DFT results

wurtzite CdTe (P63mc) (started as wurtzite) was studied in DFT (r2SCAN), where its modulus of rigidity (Hill average) equals 13.57 GPa, its Hill-averaged Young's modulus equals 36.62 GPa, its C11 equals 59.23 GPa, its C12 equals 33.32 GPa and its C13 equals 27.15 GPa. Experiment gives CdTe (F-43m) a shear modulus of 14.2 GPa and a Young's modulus of 36.5 GPa.